When the etch step (*C)SiH3 + *Si-H → *C-*Si + SiH4(g), where the two that stay were already bonded before the step (SiH4 leaving, with a neighbour's H; once the site has reacted with 2 H2) on SiC (4H polytype, (0001) surface, each top Si singly H-terminated) (0.98 nm² cell) is calculated with r2SCAN+rVV10 (remark: on the hexagonally stacked one of this polytype's two terraces), the Si-H distance at the transition state (a bond that the reaction forms) is 1.67 Å, the silicon–hydrogen separation in the transition state for the bond that breaks is 1.65 Å, the silicon–carbon separation in the transition state for the bond that breaks is 2.78 Å and the TS imaginary frequency (lower bound) is 229 cm^-1.